compound  space group  case  method  remark  result  expt.
monoclinic CuNb2O6  P21/c  neutral O vacancy, O-rich  DFT (r2SCAN)  -  E_form 3.67 eV  -
Zr2Si3  Pmma  (112) surface  DFT (r2SCAN)  -  γ_surf 1.63 J m-2  -
MnSb2O4  Pbcn  -  r²SCAN+U  -  D_calc 5.22 g/cm3  MnSb2O4 (Pb3O4 type, P42/mbc): density = 5.31 g/cm³ (X-ray density)
Li5Mn6O16  R32  -  DFT (r2SCAN)  -  maximum on-site magnetic moment 2.34 μB; magnetic polarization J 0.66 T; unsigned degree of spin polarisation at E_F 100 %; energy change from FM to the most stable non-FM ordering 11 meV per magnetic atom  -
NaCu2Si2  I4/mmm  (101) surface  DFT (r2SCAN)  -  γ_surf 0.84 J m-2  -
Sc6Ti10C15  Im-3m  -  DFT (r2SCAN)  the magnetic order is undecided  maximum on-site magnetic moment 0.02 μB; magnetic polarization J 0.03 T; unsigned degree of spin polarisation at E_F 10 %  -
Ba2TcO5  Pnma  -  DFT (r2SCAN)  -  D_calc 6.22 g/cm3; energy relative to the most stable decomposition products -13 meV atom⁻¹; cohesive energy E_c 5.53 eV per atom  -
ScPtP  F-43m  -  DFT (r2SCAN)  -  modulus of rigidity 50 GPa; Young's modulus 133 GPa  -
tetragonal iron hemiboride  I4/mcm  (103) surface  DFT (r2SCAN)  -  γ_surf 2.86 J m-2  -
lithium borocarbide  P6_3/mmc  -  HSE06+D3  -  volume 7.2 Å3/atom  -
SbTe2  C2/m  -  r²SCAN+D4  -  weighted surface energy γ̄ (Wulff shape) 0.26 J m-2; Wulff area ratio A_{hkl}/A_total for the dominant form 23 %; equilibrium crystal shape (ECS) flatness 1.23; elongation ratio of the Wulff shape 1.06; sphericity of the Wulff shape 0.93; formation energy at a particle size of 5 nm 0.017 eV per atom  -
AlRhF6  R32  -  DFT (r2SCAN)  -  D_calc 4.56 g/cm3; energy relative to the most stable decomposition products 27 meV atom⁻¹; cohesive energy E_c 4.60 eV per atom  -
Ta3Co2Sb2  I4/mmm  -  DFT (r2SCAN)  -  formation energy -0.04 eV per atom  -
Al2SF4  P4_2/n  -  DD-r²SCANH  -  calculated VBM–CBM gap 7.51 eV  -
Li2GeI2Br2  R-3m  -  HSE06+D3  -  net magnetization 0.00 μB/atom  -
MgZn2O3  Cmc2_1  -  DFT (r2SCAN)  -  D_calc 4.76 g/cm3; energy relative to the most stable decomposition products 34 meV atom⁻¹; cohesive energy E_c 4.23 eV per atom  -